Calculations on O⁻ formation from gaseous W(O)H2 by electron-induced ion-pair dissociation, leaving a rearranged WH2⁺ fragment with CCSD(T)//ωB97X-D3(BJ) (remark: not checked against measurements; some of this molecule's thresholds have a large triples correction) yield a reaction threshold energy from thermochemistry at 0 K of 14.47 eV.

With transition-state theory on optB88-vdW//r2SCAN+rVV10, we obtain for HfCl4 adsorbed on a full inhibitor layer of aniline (bound by aniline + OH* → C6H6N* + H2O; 4.2 per nm²) on Cu2O(100) surface bearing 5.6 bridging OH groups per nm², representing the native oxide of copper (1.43 nm² cell) (remark: not checked against measurements; the adsorbed precursor has a lower state, perhaps behind a barrier; with estimated vibrations) an Arrhenius activation energy for molecular desorption (250 °C) of 0.42 eV, a log10(k_des/s⁻¹) for molecular desorption at 150 °C of 11.4, a log10(k_des/s⁻¹) for molecular desorption at 250 °C of 12.4 and a log10(k_des/s⁻¹) for molecular desorption at 350 °C of 13.0.

With LAK on r2SCAN geometries, we obtain for an O atom (bonded to 1 In and 3 Zn; 3.64 Å from the defect) at an O vacancy (charge +2; the missing O was bonded to 1 In, 1 Ga and 2 Zn; nearest metals Zn at 2.1 Å, In at 2.2 Å, Zn at 2.3 Å, Ga at 2.6 Å and Ga at 3.6 Å) in a-InGaZnO4 obtained at a quenching rate of 3 K ps⁻¹ (remark: such values missed their lab check; a learned potential made the glass; includes a lasting rearrangement of the glass; the sign means little, as η is near 1) a NQCC C_Q for ¹⁷O of 2.21 MHz.

With PBEsol, we obtain for polar orthorhombic (Pca21) Hf0.5Zr0.5O2 with In on 3.12% of the cation sites and Ta on 3.12% of the cation sites (stress-free, one quasi-random Hf15Zr15InTaO64 cell) (remark: not checked against measurements) a tr(ε∞)/3 of 5.35.

With r2SCAN, we obtain for interstitial B in RhSi in Pnma (another low site, B next to 3 Rh and 4 Si, 1.66 Å from the nearest ideal Rh site) a shortest B-Rh interatomic distance of 1.94 Å and a shortest B-Si interatomic distance of 2.18 Å.

With r2SCAN, we obtain for the Σ3 (11-1)/(-1-15)[1-10] asymmetric tilt grain boundary in CsCl-type RuAl (remark: not checked against measurements) a GB energy of 1.034 J/m2 and an excess volume per unit interface area of 0.23 Å.

Calculations on Ag2AlSc in No. 225 with PBEsol (remark: not checked against measurements) yield an areal ballistic conductance for transport normal to the (001) plane of 0.526 ×10¹⁵ S/m², an areal ballistic conductance for transport normal to the (110) plane of 0.543 ×10¹⁵ S/m², an areal ballistic conductance for transport normal to the (111) plane of 0.579 ×10¹⁵ S/m² and an average Sharvin conductance per unit area over all plane orientations of 0.552 ×10¹⁵ S/m².

With CCSD(T)//ωB97X-D3(BJ), we obtain for dissociative electron attachment to gas-phase InH(OH)2 producing InH(OH)⁻ and OH (remark: not checked against measurements) a reaction threshold energy from thermochemistry at 0 K of 2.05 eV.

With RPBE, we obtain for the Si adatom on Si-terminated fluorite NiSi2(111) (ideal cut, lowest-energy termination) (remark: not checked against measurements; which defect holds an off-stoichiometry is unsure; this ideal face wouldn't be stable in equilibrium) an E_form^eff (T = 300 °C, vs. bulk crystal at exact stoichiometry) of -0.26 eV.

With PBE0-D3(BJ)/SMD//B3LYP-D4, we obtain for the aqueous cleavage of the Si-O bond of Si(OSiH3)2Cl-OSiH3 (a cluster model of SiO2) by acid hydrolysis with H3O⁺ (3 further explicit waters, etchant at 1 mol/L, associative path) (remark: this method missed its lab check; the change with temperature is unreliable; a lower path may exist; probably too high, as the hydronium must stay beside the bond) a log10 of the pseudo-first-order Eyring rate constant per bond in s⁻¹ at 80 °C and 1 mol/L etchant of -6.3 and a log10 of the pseudo-first-order Eyring rate constant per bond in s⁻¹ at 160 °C and 1 mol/L etchant of -4.7.

Calculations on an O atom (bonded to 1 In, 1 Ga and 1 Zn at 1.85 to 2.13 Å) in amorphous In-Ga-Zn oxide (In:Ga:Zn = 2:2:1) (defect-free, quenched sample 1) with LAK on r2SCAN geometries (remark: such values missed their lab check; a learned potential made the glass) yield a NQCC C_Q for ¹⁷O of 4.63 MHz.

With PBE0-D3(BJ)//ωB97X-D3(BJ), we obtain for the gas-phase dissociative ionization e⁻ + isoprene → CH3C(CH2)CCH2 + H⁺ + 2 e⁻ (parent molecule: 2-methyl-1,3-butadiene) a reaction threshold energy from thermochemistry at 0 K of 17.71 eV.